{"formula": "a-InGaZnO (In:Ga:Zn = 1:1:4)", "case": "In atom (with a share of the trapped electrons; neighbours O at 2.08, 2.18, 2.20 and 2.32 Å; nearest metal Zn at 3.10 Å; 3.29 Å from the defect) at an O vacancy holding one H (charge -1; as H on metal; the missing O was bonded to 4 Zn; nearest metals Zn at 1.9 Å, Zn at 2.1 Å, Zn at 2.1 Å, Zn at 2.8 Å and Zn at 3.0 Å)", "xc": "DFT-r2SCAN", "remark": "a learned potential made the glass; it may ionize in a larger cell; metals trap two of the electrons, and in HSE06 such forms are almost never as stable as charge +1", "excess s-electron population in the atomic sphere over that of the same atom in the absence of the defect": 0.05}
{"formula": "amorphous In-Zn-O with In:Zn = 1:1", "case": "In atom (bonded to 6 O at 2.15 to 2.23 Å), defect-free, quenched sample 3", "xc": "DFT-r2SCAN", "remark": "such values missed their lab check, which had only other elements; a learned potential made the glass", "nuclear quadrupole interaction constant C_Q(¹¹⁵In) [MHz]": -109, "quadrupolar asymmetry parameter η_Q": 0.85}
{"formula": "the reaction CO* → C* + O* on Rh(111) precovered with 9.9 CO per nm²", "case": "1.01 nm² cell", "xc": "r²SCAN+rVV10//rev-vdW-DF2", "remark": "the same calculation in rev-vdW-DF2 missed its lab check on clean surfaces' barriers; the slab's lower magnetic state isn't used", "forward activation barrier from the adsorbed reactant [eV]": 3.50, "activation barrier for the back reaction starting from separately adsorbed products [eV]": 1.94, "energy of the activated complex relative to the reactant in the gas phase [eV]": 1.73, "transition-state destabilization relative to the clean surface, both energies referenced to the gas (positive = less stable) [eV]": 1.21}
{"formula": "ZnMe2 adsorbed on fluorinated monoclinic HfO2(-111), with 18.3 F per nm²", "case": "coverage 0.76 per nm², intact", "xc": "ωB97M-V//r²SCAN+rVV10", "remark": "not checked against measurements; the surface is metastable, as it has a lower form", "ΔE_ads (negative means binding) [eV]": -0.46}